Calculated properties

Task: estimate the HSE result for the (100) surface of CuBiSF2 [Cmcm] (5.8 Å film).
Answer: calculated Eg 3.41 eV

Q: What does mBEEF give for a Bi-on-Si substitution in wurtz-kesterite FeAg2SiS4 (site fraction 1/4)?
A: The net spin magnetic moment per cell is 17 μ_B and the largest local magnetic moment (spin contribution) is 3.560 μ_B.

Task: estimate the r2SCAN+SOC result for a Bi-on-Hg substitution (next to 1 Se and 3 Te) in Hg3CdSeTe3 [Amm2, #38] (site fraction 1/12) (remark: doubtful: it includes the strain energy of another functional's geometry).
Answer: substitution energy E_sub 1.25 eV

Task: estimate the HSE result for neutral antisite Cr on the Nb sublattice (next to 5 N) in Cr4Nb4CN3 [Amm2, #38] (supercell size: 24 atoms) (remark: doubtful).
Answer: net spin magnetic moment per cell 2.997 μ_B and largest local magnetic moment (spin contribution) 2.800 μ_B

Q: What does GGA-PBEsol give for Ni5O8 [C2/m, #12] (remark: not the ground state)?
A: The total magnetic moment per atom is 0.21 Bohr magnetons per atom.

Q: What does GGA-PBEsol give for a (101)-oriented Ga2Sr3O6 surface [I4/mmm, #139] (film thickness 11.3 Å)?
A: The electron affinity (EA) is 3.42 eV.

Q: What does TASK give for a (100)-oriented IrSiTe surface [P21/c, #14] (film thickness 11.5 Å)?
A: The valence band maximum below the vacuum level is 5.06 eV.

Task: estimate the DFT-LDA result for a neutral Mg vacancy (9-fold site) in BaMg5Ga2 [Immm] (32-atom cell).
Answer: D(E) averaged from about 0.4 eV below to about 0.4 eV above EF 0.455 states/eV per atom

Q: What does r²SCAN give for a neutral Co vacancy (16-fold site) in Co5Zr [F-43m, #216] (supercell size: 24 atoms)?
A: The D(E) averaged from about 0.4 eV below to about 0.4 eV above EF is 0.946 states/eV per atom, the degree of spin polarisation around EF is -62.56 %, the net spin magnetic moment per cell is 27.59 μ_B and the largest local magnetic moment (spin contribution) is 1.891 μ_B.

Task: estimate the r²SCAN result for an Ir-on-W substitution in D019 Co3W [P63/mmc, #194] (site fraction 1/6).
Answer: D(E) averaged from about 0.4 eV below to about 0.4 eV above EF 0.682 states/eV per atom, degree of spin polarisation around EF 2.52 %, net spin magnetic moment per cell 13.67 μ_B and largest local magnetic moment (spin contribution) 0.972 μ_B

Q: What does HSEsol give for a Ga-on-Si substitution in Mo2CeCSi2 [P4/mmm, #123] (site fraction 1/8)?
A: The D(E) averaged from about 0.4 eV below to about 0.4 eV above EF is 0.496 states/eV per atom.

Q: What does HSE give for neutral antisite Gd on the Cu sublattice in Cu2GdO4 [I41/a, #88] (supercell size: 28 atoms)?
A: The D(E) averaged from about 0.4 eV below to about 0.4 eV above EF is 0.066 states/eV per atom, the degree of spin polarisation around EF is 99.23 %, the net spin magnetic moment per cell is 39 μ_B and the largest local magnetic moment (spin contribution) is 6.946 μ_B.